DFT results

| compound | symmetry | case | functional | remark | result |
|---|---|---|---|---|---|
| Y2GeSb | Cmcm | (001) surface, 4.1 Å film | SG4 | doubtful: it includes the strain energy of another functional's geometry | γ_surf 1.09 J/m² |
| Sr2HfPbO6 (strontium hafnium lead oxide) | P21/c | (010) face, 11.8 Å thick | HISS | - | calculated lowest direct band-gap energy E_dir 4.122 eV |
| IrGe2 | C2/m | - | HSE12s | doubtful | mean density of states in a window of roughly ±0.4 eV centred on EF 0.268 states/eV per atom |
| ordered FrBr0.4I0.6 | C2/m | - | PBEsol | - | bulk modulus B0 11 GPa |
| Sr2Ca3LaTe6 | C2/m | Ba substituting for Sr, 1 in 6 | PBEsol | - | mean density of states in a window of roughly ±0.4 eV centred on EF 0.281 states/eV per atom |
| MgGeP2 | I-42d | Be substituting for Mg, 1 in 10 | MACE-MPA-0 (machine-learned potential) | - | substitution energy 0.76 eV |
| Ca3InN3 (calcium indium nitride) | P63/m | (0001) face, 5.0 Å thick | HSE06 | - | γ_surf 0.57 J/m² |
| Pt3Bi4Te2 (platinum bismuth telluride) | P31m | (10-10) face, 6.1 Å thick | PBEsol | - | vacuum work function 4.62 eV |
| ordered Cu2Cd0.5Hg0.5SnTe4 | Amm2 | - | vdW-DF-cx | doubtful: it includes the strain energy of another functional's geometry | formation energy per atom -0.04 eV atom⁻¹ |
| Ta4V2C3 | P3m1 | neutral Ta interstitial, 36-atom cell | mBEEF | - | mean density of states in a window of roughly ±0.4 eV centred on EF 0.451 states/eV per atom |
| Sc2C3N6 | C2/m | - | DD-RSH-CAM | - | calculated energy band gap 3.59 eV |
| Pd2B (palladium boride) | Pnnm | P_B defect, site fraction 1/8 | PBEsol | - | substitution energy -0.02 eV |
| Y-Ti-Ir compound YTi2Ir2 | I4/mmm | (100) face, 4.2 Å thick | HSE06 | - | vacuum work function 3.77 eV |
| Au-Cu compound AuCu3 | P63/mmc | V_Cu (q = 0) defect, 24-atom cell, Au-rich growth conditions | r2SCAN | doubtful | ΔEf 0.69 eV |
| Cs2BeO2 (cesium beryllium oxide) | C2/m | V_O (q = 0) defect (next to 2 Be), 30 atoms/cell | HSE06 | - | calculated maximum gap around the Fermi energy 2.340 eV; calculated ε(lowest unoccupied) − ε(highest occupied) 1.600 eV |
| MgCd2SSe2 | Imm2 | (100) surface, 12.6 Å film | HSE12 | - | valence band maximum below the vacuum level 6.77 eV |